{"compound": "cubic CdLiF₃", "space_group": "Pm3̄m", "method": "DFT-LDA", "lowest zone-center optical phonon frequency (negative if imaginary) [1/cm]": -256.5}